Zr2TiBi (space group No. 123) by r2SCAN -> shortest Zr–Ti distance 3.08 Å, shortest Zr–Bi distance 3.10 Å
SrCa4Cu2N4 (space group No. 130) by HSE06 -> calculated band gap 1.18 eV
La6Sb3P2Se (space group No. 12) by r2SCAN+rVV10 -> ωp 2.65 eV, root-mean-square Fermi velocity 6.07 ×10⁵ m/s, ρ·λ 43.1 ×10⁻¹⁶ Ω m², min. plasma freq. 2.46 eV, highest plasma frequency ωp in any direction 2.78 eV, electrical resistivity times electron mean free path (ρ·λ) for transport along the best axis 38.7 ×10⁻¹⁶ Ω m²
Sc2WNi9 (space group No. 123) by r2SCAN -> mean atoms-in-molecules (AIM) charge on Sc 1.51 e, mean atoms-in-molecules (AIM) charge on W 0.81 e, mean atoms-in-molecules (AIM) charge on Ni -0.42 e
CaYAgSe3 (space group No. 63) by r2SCAN -> VB1–VB2 splitting 0.05 eV
Ca5YAu6 (space group Immm) by r2SCAN -> bulk elastic modulus 60 GPa
Rb2IrAgH6 (space group No. 164) by r2SCAN -> energy above the convex hull 14 meV per atom, E_coh 2.89 eV/atom, crystal density 4.81 g/cm^3, formation enthalpy with spin-orbit coupling -0.337 eV/atom
La4Bi4O3S8F (space group I-42m) by r2SCAN+rVV10 -> real part of the relative permittivity at 633 nm 9.8, imaginary dielectric function ε2(633 nm) 8.5